DFT results

r2SCAN predicts that YZrCo6B4 (Pmmm) has a net magnetic moment of 0.0 μB per atom.
r2SCAN predicts that Ti5FeZn4 (P4/mmm) has a net magnetic moment of 0.0 μB per atom.
r2SCAN gives VPd8Pt2 (C2/m) a net magnetic moment of 0.0 μB per atom.
r2SCAN gives V4Cr (R-3m) a net magnetic moment of 0.3 μB per atom.
r2SCAN gives Zr2MnIr4Si3 (P-4m2) a net magnetic moment of 0.0 μB per atom.
r2SCAN predicts that LiTlPdF6 (P42nm) has a net magnetic moment of 0.0 μB per atom.
r2SCAN gives HfZrCoNi (Amm2) a net magnetic moment of 0.0 μB per atom.
r2SCAN gives V2Pd8In (C2/m) a net magnetic moment of 0.0 μB per atom.
r2SCAN predicts that La4Ga2P (C2/m) has a net magnetic moment of 0.2 μB per atom.
r2SCAN predicts that alpha-CeAl3 (P63/mmc) has a net magnetic moment of 0.0 μB per atom.
r2SCAN+U+rVV10 predicts that CoSbO2I (P2_1/m) has a net magnetic moment of 0.0 μB per atom.
r2SCAN gives Ti6NbIn3 (P2_1/m) a net magnetic moment of 0.2 μB per atom.
r2SCAN predicts that GdYO3 (Pnma) has a net magnetic moment of 0.0 μB per atom.
r2SCAN+rVV10 gives CsCuScBr6 (P1) a net magnetic moment of 0.1 μB per atom.
r2SCAN+rVV10 predicts that RbNaPaS3 (P2_1/m) has a net magnetic moment of 0.2 μB per atom.
r2SCAN+U gives Na4PuO4(OH)3·2H2O (P-1) a net magnetic moment of 0.0 μB per atom.
r2SCAN+rVV10 predicts that AgPdCl6 (C2/c) has a net magnetic moment of 0.0 μB per atom.
r2SCAN+rVV10 predicts that MnSb4 (C2/m) has a net magnetic moment of 0.0 μB per atom.
r2SCAN+U gives Mg30FeSnO32 (P4/mmm) a net magnetic moment of 0.0 μB per atom.
r2SCAN+U predicts that CoCrV4O12 (P1) has a net magnetic moment of 0.1 μB per atom.
r2SCAN gives Cu2AsO4 (P-1) a net magnetic moment of 0.0 μB per atom.
r2SCAN predicts that MnPd4Pt4 (I4/mmm) has a net magnetic moment of 0.7 μB per atom.
r2SCAN gives Ni4Cu (I4/m) a net magnetic moment of 0.5 μB per atom.
r2SCAN predicts that NbCo2Rh (P4/mmm) has a net magnetic moment of 0.4 μB per atom.